First-principles data

Within r2SCAN meta-GGA, Ge$_3$ScSi$_3$Y (C2/m, no. 12) is found to have a cell volume per atom of 18.8 Å³/atom. Pt2Ag (P21/m) was studied in DFT-LDA, where its cell volume per atom equals 15.1 Å³/atom. MgCd3PdPtCu6 (R3m) was studied in PET-OMat-S (machine-learned potential), where its cell volume per atom equals 15.4 Å³/atom. Within r2SCAN meta-GGA, In3Al2NP4 (Cm) is found to have a cell volume per atom of 21.1 Å³/atom. Ba$_2$NSbZn (P2$_1$/m, no. 11) was studied in r2SCAN meta-GGA, where its cell volume per atom equals 28.8 Å³/atom. Hf$_4$N$_4$NbTa$_3$ (I4mm, no. 107) was studied in HSE06 hybrid DFT, where its cell volume per atom equals 14.1 Å³/atom. Within rev-vdW-DF2, IPZn (P2$_1$/m, no. 11) is found to have a cell volume per atom of 27.2 Å³/atom. Within PET-MAD-S 1.6 (machine-learned potential), Si3Ge5 (Amm2) is found to have a cell volume per atom of 23.0 Å³/atom.